r2SCAN run on akimotoite (MgSiO3) (space group R-3), Be substituting for Si, 1 in 14 finished: M_tot per cell = 2 μB, highest spin magnetic moment among all atomic sites = 0.463 μB
r2SCAN run on Mo₅Ta₂ (space group R3̄m, rhombohedral), (101̄1) surface, 11.4 Å thick finished: calculated E_gap = 0.00 eV